the reaction Ru(acac)3* → Ru(acac)2* + acac* on Ru(10-15) precovered with 5.9 NH per nm², 1.69 nm² cell, acac: acetylacetonate; RPBE//rev-vdW-DF2 (remark: the layer rearranges into a higher form than its reference, and a lower one may exist; the search may have missed a lower arrangement of the layer; the clean surface was searched harder than the layer); ΔETS relative to the clean surface (gas-phase reference for both) 3.07 eV
NiCl₂(ads) → NiCl(ads) + Cl(ads) on Si-terminated NiSi₂(111) at an Cl precoverage of 8.7 nm⁻², lateral cell area: 1.15 nm²; r²SCAN+rVV10//rev-vdW-DF2 (remark: the same calculation in rev-vdW-DF2 missed its lab check on clean surfaces' barriers; the surface itself rearranges; the layer rearranges into a higher form than its reference, and a lower one may exist; the saddle has no imaginary mode on a rigid slab); reverse barrier referenced to the products adsorbed separately 1.01 eV
a shorted capacitor of polar (Pca21) Hf0.5Zr0.5O2 (111) between Ru(0001) electrodes, 6 cation planes thick, ordered alloy, hcp Ru strained to fit the film, abrupt single-domain model, polarization counted from cubic fluorite, with V in place of all the outermost cations and 1/2 O added for each outermost cation at its top interface, polarized away from the top interface, at the interface that the polarization points away from; r²SCAN+rVV10 (remark: not checked against measurements; the film reconstructed here); out-of-plane separation Δz between the film's outermost cations and the electrode's terminating plane 3.31 angstrom; rumpling of the electrode's first atomic plane 0.08 angstrom; electrode Bader charge (half nearest the interface) 3.83 e/nm²; Bader atomic charge averaged over the film's outermost O atoms -0.92 e; max. height of film O above the film's terminating cation layer 1.48 angstrom
cubic Y2O3 (space group Ia-3), Al on Y's site next to Hf on Y's site, in its lowest form at each charge; DFT-HSE06 (remark: not checked against measurements); ΔEf (q = -1, EF = E_VBM) at a hydrostatic volume change ΔV/V0 = -1.5% -16 meV; ΔEf (q = -1, EF = E_VBM) at a hydrostatic volume change ΔV/V0 = +1.5% 2 meV; ΔEf at -2% biaxial strain in the (001) plane, lowest-energy defect orientation, q = -1, EF = E_VBM -146 meV; ΔEf at +2% biaxial strain in the (001) plane, lowest-energy defect orientation, q = -1, EF = E_VBM -157 meV; change in defect formation energy at -1% strain under uniaxial stress along [110] for charge state -1, most favorable orientation, Fermi level at the VBM -81 meV; change in defect formation energy at +1% strain under uniaxial stress along [110] for charge state -1, most favorable orientation, Fermi level at the VBM -55 meV
intermediate of the gas-phase reaction Hf(CH3)2Cp2 + HOSiH2OSiH2OH → Hf(OSiH2OSiH2OH)(CH3)2Cp + CpH, singlet, whose only reacting bonds are the old H-O and the new H-C; path: direct proton transfer from the second OH; second reactant: a molecular model of a pair of neighbouring silanols; surface modeled: silica; PW6B95-D3(BJ)//ωB97X-D3(BJ) (remark: not checked against measurements); H_rel (298 K, separated reactants as zero) -32.6 kJ/mol
wurtzite AlN (space group P6₃mc), defect pair of Hf incorporated on the Al sublattice and Hf incorporated on the Al sublattice (Hf(Al)–Hf(Al)), charge 0, spin 1, about Cs symmetry, nucleus: Hf with 5 N at 2.05 to 2.90 Å, part of the defect and with the most spin, mean of 2 alike; PBEsol on HSE06 geometries (remark: hardly checked against measurements for such a metal; the ground state is unsure; the orbital term is left out, and may be large; the isotropic part lacks core polarization); isotropic component of the ¹⁷⁷Hf hyperfine tensor 57.4 MHz; ¹⁷⁷Hf dipolar HFC A_dip (A∥ = A_iso + 2A_dip) 13.9 MHz
hexagonal La2O3 (space group P-3m1), Ti on La's site, charge 0, spin 1/2, about Cs symmetry, nucleus: O with 1 Ti at 1.91 Å and 3 La at 2.50 to 2.58 Å, 1.91 Å from the atom with the most spin, mean of 2 alike; DD-PBE0 on HSE06 geometries; isotropic part of the ¹⁷O hyperfine tensor 3.85 MHz; ¹⁷O dipolar hyperfine coupling T (A∥ = a_iso + 2T) -0.97 MHz; ¹⁷O nuclear quadrupole coupling e²Qq/h -0.16 MHz; net unpaired spin inside the atomic Voronoi polyhedron -0.001 electrons
bare Si(111), with adatoms and rest atoms (2×2), etch step SF4(g) → F (on 1 Si) + SF3 (on 1 Si) (SF4 breaking its S-F bond), 1.54 nm² cell; HSE06-D3(BJ)//r²SCAN+rVV10 (remark: not checked against measurements); E(TS) − E(adsorbed state) 0.21 eV; apparent activation barrier relative to the separated reactants -0.25 eV; reverse activation barrier, Ea,rev 3.67 eV
clean (10-10) surface of GaN, N atom (in NH2; bonded to 2 H, and to 2 Ga of the surface) of the adsorbed product of the step NH3 → NH2* + H* (NH3 dissociates at a bond to H), θ = 1.01 nm⁻²; r²SCAN ΔSCF on r²SCAN+rVV10 geometries (remark: not checked against measurements; the product may have lower forms); XPS chemical shift of N 1s vs. N bonded to 3 H in NH₃(g) -1.90 eV; initial-state term of ΔEB(N 1s) relative to N attached to 3 H in NH₃ gas 1.41 eV; final-state component ΔE_final of the N 1s shift from N bonded to 3 H in NH₃ gas -3.31 eV
zero-bias junction of FE Hf₀.₅Zr₀.₅O₂(001) (Pca2_1) with O-terminated RuO₂(100) on both sides, 6 cation planes thick, ordered alloy, rutile RuO2 strained to fit the film, abrupt single-domain model, polarization counted from cubic fluorite, polarity named as it started; r²SCAN+rVV10 (remark: not checked against measurements); bulk-averaged out-of-plane polar cation–anion offset Δz_bulk 0.29 angstrom
β-Si3N4(0001) with 6.0 NH2 and 6.0 NH per nm², etch step (*N)2Si(OH)2 + H2O(g) + H2O(g) → (*N)Si(OH)3 + *NH + H2O(g) (H2O breaking the Si-N back bond, with a second H2O as the proton's relay; once the site has reacted with 1 H2O; the site also has a dative bond to *NH2), 1.50 nm² cell; RPBE//r²SCAN+rVV10 (remark: r2SCAN+rVV10 missed its lab check on barriers; a higher saddle may lie on the way; a lower path may exist; includes the relief of any strain from the step before; other bonds change too); ETS − E_intermediate 3.05 eV; transition state energy ETS referenced to the free reactants 2.09 eV; ΔE‡_rev (adsorbed products → TS) 3.54 eV
α-Ge, defect pair of a substitutional Ga dopant and the O interstitial (Ga(Ge)–Oᵢ), at the measured lattice, charge -1, C1 but nearly Cs symmetry, local vibrational mode: the 2nd highest of 2; DFT-r2SCAN; proportion of the vibrational mode's kinetic energy localised on the oxygen of the defect 0.60; kinetic energy fraction of the mode localized on a Ge neighbor at 1.79 Å from the defect O 0.21; kinetic energy fraction of the mode localized on a Ge neighbor at 1.77 Å from the defect O 0.18; angle of the mode eigenvector to a ⟨111⟩ axis at the defect's oxygen atom 18 deg
OH-terminated amorphous InGaZnO₄ (6.9 OH nm⁻²), band of the antisymmetric Zn-O stretch of O bonded to Hf and two Zn (one mode per cell) at the reacting site after the step O-H* + O-HfCl3* → (O)2HfCl2* + HCl (earlier: HfCl4 binds at O-H and loses Cl as HCl), A_cell = 1.2 nm²; DFT-PBEsol (remark: not checked against measurements; one small patch, and a learned potential made the glass; the product may have lower forms; less sure, as it couples to atoms that were held; rough, from few k-points); IR intensity per cell summed over both in-plane directions 230 km/mol
parallel-plate capacitor of wurtzite-type Al₀.₈₆Sc₀.₁₄N(0001) with both Ta(111) plates grounded, 8 cation planes thick, ordered alloy with zigzag chains of the rarer cation, bcc Ta strained to fit the film, abrupt single-domain model, at the interface that the polarization points away from; r²SCAN+rVV10 (remark: not checked against measurements; an electrode reconstructed); number of contacts from film N to electrode Ta, normalized by interface area 9.9 per nm²; smallest interatomic separation between film-side N and electrode-side Ta 2.02 angstrom; average N(film)–Ta(electrode) contact distance 2.08 angstrom; number of contacts from film Al to electrode Ta, normalized by interface area 19.7 per nm²; smallest interatomic separation between film-side Al and electrode-side Ta 2.92 angstrom; average Al(film)–Ta(electrode) contact distance 3.16 angstrom
Si2N2O (space group Cmc21), Mn on Si's site, net spin 2 μB at charge +1 and 3 μB at charge 0; HISS (remark: this method missed its lab check); E(+/0) - E_VBM 1.08 eV; E_CBM - E(+/0) 6.35 eV
the reaction Ir(CH2CHCH2)(CO)3* → Ir(CH2CCH2)(CO)3* + H* on Ir(211) precovered with 7.7 NH per nm², 1.82 nm² cell; harmonic transition-state theory on r²SCAN+rVV10//rev-vdW-DF2 (remark: the same calculation in rev-vdW-DF2 missed its lab check on clean surfaces' barriers; the barrier may be far too high, as the path may not begin at the reactant's lowest pose; may be too fast, as any rise to the separated fragments isn't counted); log10 γ (reaction probability per gas-phase collision with the surface, no blocking by the layer, 300 °C) 0.0
clean (110) surface of molybdenum, band of the antisymmetric deformation of CH3 bonded to Si (2 modes per cell) at the reacting site before the step F* + SiMe3* → SiMe3F (earlier: SiMe3F dissociates at its bond to F), A_cell = 1.1 nm²; DFT-PBEsol (remark: such values missed their lab check in r2SCAN+rVV10); intensity-weighted average harmonic wavenumber 1370 cm⁻¹
LaAlO₃ (amorphous), reaction La-O + HBr → La-Br + H-O of one molecule with one La-O bond, one representative site: d(La–O) = 2.67 Å, attacked La neighbors 7 O, leaving O neighbors 1 Al + 3 La, ∠La–O–X = 100°, 102°, 103° from this bond; rev-vdW-DF2 on r²SCAN+rVV10 geometries (remark: the same calculation in r2SCAN+rVV10 missed its lab check on reaction energies; a learned potential made the glass; other bonds change too; the search is unsure in glasses with a metal; the molecule falls apart with no barrier; includes a lasting rearrangement of the glass); ΔrE relative to the infinitely separated molecule and glass, negative if exoergic 0.39 eV
a-InZnO (In:Zn = 1:2), Zn atom (bonded to 4 O; 3.82 Å from the defect) at an O vacancy (charge +2; the missing O was bonded to 2 In and 1 Zn; nearest metals In at 2.1 Å, Zn at 2.2 Å, In at 2.3 Å, Zn at 2.6 Å and Zn at 3.2 Å); LAK on r²SCAN geometries (remark: such values missed their lab check; a learned potential made the glass); ⁶⁷Zn quadrupole coupling C_Q (eQV_zz/h) 15.9 MHz
Ta₂Si (space group I4/mcm), freestanding 0.41-nm-thick (100)-oriented thin film, 4 atomic planes thick, silicon outermost on each side; RPBE on rescaled r²SCAN geometries (remark: this method missed its lab check on elements' work functions); workfunction ϕ 4.57 eV
aqueous cleavage of the Si-O bond of Si(CH=CH2)(CH3)2-OSiH3 (a cluster model of a silylated oxide or low-k film) by water, +3 explicit H2O, pure H2O, associative, not the lowest path found; LC-ωPBE-D3(BJ)/SMD//B3LYP-D4 (remark: this method missed its lab check); maximum Gibbs energy rise from the reactants or any minimum to a later transition state at 25 °C 139.7 kJ/mol
SiHCl₂OCH₃ + CH₃OH → SiCl₂(OCH₃)₂ + H₂ (gas-phase protonolysis); transition-state theory with Eckart tunneling on PW6B95-D3(BJ)//ωB97X-D3(BJ) (remark: the same calculation in ωB97M-V missed its lab check on rates); log₁₀[k∞(100 °C)/(cm³ molec⁻¹ s⁻¹)] -30.7; log₁₀[k∞(200 °C)/(cm³ molec⁻¹ s⁻¹)] -27.4; log₁₀[k∞(300 °C)/(cm³ molec⁻¹ s⁻¹)] -25.2; log₁₀[k∞(400 °C)/(cm³ molec⁻¹ s⁻¹)] -23.7
Si₂Cl₆ adsorbed on the Co/Si-terminated (100) surface of CoSi at an acetylacetonate precoverage of 2.6 nm⁻², 1.56 nm² cell, acac: acetylacetonate; optB88-vdW//rev-vdW-DF2 (remark: a rough estimate, and no saddle); energy required to push the molecule through the adsorbed layer, relative to the gas 1.52 eV
Mg-doped tetragonal (P42/nmc) Hf₀.₅Zr₀.₅O₂ with Mg on 6.25% of cation sites and compensating vacancies on 3.12% of O sites, εxx = εyy = -2% referred to the polar phase's (111) plane, this phase's own lowest-energy orientation, one SQS realization, Hf₁₅Zr₁₅Mg₂O₆₂; r²SCAN+rVV10 (remark: the tetragonal cell is distorted, and is tetragonal only on average); Bader charge of Mg (average) 1.77 e; Bader charge of Hf (average) 2.72 e; Bader charge of Zr (average) 2.69 e; Bader charge of O (average) -1.37 e
amorphous In-Ga-Zn oxide (In:Ga:Zn = 1:4:1), In atom (with a share of the trapped electrons; neighbours O at 2.07, 2.18, 2.34 and 2.47 Å; nearest metal Ga at 2.64 Å; 1.81 Å from the defect) at an O vacancy (charge 0; the missing O was bonded to 1 In, 1 Ga and 1 Zn; nearest metals Ga at 1.5 Å, In at 1.8 Å, Zn at 2.5 Å, Ga at 3.3 Å and Ga at 3.5 Å); DFT-r2SCAN (remark: such values missed their lab check, which had only other elements; a learned potential made the glass); QCC C_Q for In-115 -372 MHz; asymmetry parameter η of the electric field gradient tensor 0.71
gas-phase protolysis Ir(CH2CHCHCH2)Cp + CH3OH → Ir(CH2CHCHCH2)(CH3O) + CpH; transition-state theory with Eckart tunneling on PW6B95-D3(BJ)//ωB97X-D3(BJ) (remark: the same calculation in ωB97M-V missed its lab check on rates); log₁₀[k∞(100 °C)/(cm³ molec⁻¹ s⁻¹)] -35.5; log₁₀[k∞(200 °C)/(cm³ molec⁻¹ s⁻¹)] -31.0; log₁₀[k∞(300 °C)/(cm³ molec⁻¹ s⁻¹)] -28.0; log₁₀[k∞(400 °C)/(cm³ molec⁻¹ s⁻¹)] -25.9
model 4 of SiO₂ on polar 4H-SiC surfaces, C atom (bonded to 1 H at 1.08 Å and 3 C at 1.64 to 1.65 Å; 0.9 Å from the defect's centre; 0.9 Å into the 4H-SiC from the interface at the Si face (0001) of 4H-SiC) at a regular C-C bond with added F (charge -1; 0.2 Å into the 4H-SiC from the interface at the Si face (0001) of 4H-SiC) in a stack; PBEsol ΔSCF on HSE06 geometries (remark: atoms' shifts narrowly missed their lab check; one small model of the interface; the passivant doesn't stay bonded at the defect); C 1s XPS chemical shift from the mean binding energy in the defect-free 4H-SiC interior 2.01 eV; initial-state C 1s CLS vs. the mean line of the defect-free 4H-SiC interior 1.60 eV; screening term in ΔEB(C 1s), with the mean line inside the defect-free 4H-SiC taken as zero 0.41 eV
reaction TiCpCl3* → TiCl3* + (Cp)* on Al-terminated Al3Ti(110) precovered with 7.1 CH3 per nm², lateral cell area: 1.4 nm²; harmonic transition-state theory on optB88-vdW//rev-vdW-DF2 (remark: the same calculation in rev-vdW-DF2 missed its lab check on clean surfaces' barriers; an adsorbed state may be short-lived; the layer has a lower arrangement that the search missed; the program warned about an electronic state; the layer rearranges into a lower form than its reference; the search may have missed a lower arrangement of the layer; the layer is metastable; only an estimate, as no saddle converged; may be too fast, as any rise to the separated fragments isn't counted); decadic logarithm of the forward rate coefficient in s⁻¹ at 200 °C -25.9; decadic logarithm of the forward rate coefficient in s⁻¹ at 300 °C -19.1; decadic logarithm of the forward rate coefficient in s⁻¹ at 400 °C -14.2
gas-phase ligand-exchange reaction TaH(CH₃O)₄ + AlH₃ → TaH₂(CH₃O)₃ + AlH₂(CH₃O); ωB97X-D3(BJ); reaction entropy change ΔS at 298 K and a pressure of 1 bar 33.9 J/(mol K); ZPE contribution to the enthalpy of reaction 5.6 kJ/mol
Ni₃Al (space group Pm-3m), one P atom captured by the Ni monovacancy, P coordination: 8 Ni + 4 Al; DFT-r2SCAN (remark: run without spin, though r2SCAN would give the crystal moments); QTAIM atomic charge q(P) -0.82 e; P Bader volume 14.5 Å3
gaseous GaOI, name: iodooxogallium; binary-encounter-Bethe (BEB) theory on G0W0 levels//ωB97X-D3(BJ) (remark: not checked against measurements); electron-impact total ionization cross section (TICS) at 100 eV 9.25 Å²; electron-impact total ionization cross section (TICS) at 200 eV 7.45 Å²; electron-impact total ionization cross section (TICS) at 500 eV 4.58 Å²; electron-impact total ionization cross section (TICS) at 1000 eV 2.87 Å²
WOF₄ + In(CH₃)₃ → WO(CH₃)F₃ + In(CH₃)₂F ligand-exchange transition state in the gas phase, 2-step reaction in the singlet state, step 1; ωB97X-D3(BJ); modulus of the imaginary frequency ω‡ 126 cm⁻¹; net charge of the first reactant fragment from Hirshfeld population analysis -0.09 e